In2Ge3Te3O18 (No. 155)
functional: DFT-r2SCAN
net magnetic moment μ: 0.00 Bohr magnetons per atom